DFT results

| Crystal | Space group | Functional | Result |
|---|---|---|---|
| Ni3Sn-type Ti₃In | - | PBEsol+DMFT | largest lasting moment of a d shell in the paramagnet 0.242 μB; largest instantaneous moment of a d shell 1.693 μB; mass enhancement of the quasiparticles 1.304 |
| ScMnF₅ | C2/c, #15 | PBEsol+DMFT | largest lasting moment of a d shell in the paramagnet 4.917 μB; largest instantaneous moment of a d shell 4.926 μB |